Crystal, Space group, Functional, ΔHf [eV atom⁻¹]
tetragonal Cs2Cd2PBi, P4mm, TM, -0.32
FrCu3S2, P-3m1, HSE06, -0.66
monoclinic ZnTlGaSe2Te2, C2, PBEsol, -0.33
trigonal Ti4ZrTe10, P-3m1, r²SCAN+D3(BJ), -0.87